| formula | space group | system | functional | volume [Å³ per atom] |
|---|---|---|---|---|
| Fe6GaGe | P4/mmm | (001)-plane biaxial strain: +3% | rSCAN | 12 |
| Ba5BiO2Sb | Cm | - | SevenNet-0+D3(BJ) (machine-learned potential) | 34 |
| Mg3Se5TeZn3 | P3m1 | - | HSE06 | 26 |
| MgZn6S6Se | R3m | -2% biaxial strain in the (0001) plane | r2SCAN | 20 |